First-principles data

Crystal  Case  Theory  Remark  γ<sub>surf</sub> [J m⁻²]
tetrataenite (FeNi)  (110) surface plane, slab thickness = 3.5 Å  r2SCAN meta-GGA  doubtful: it includes the strain energy of another functional's geometry  2.53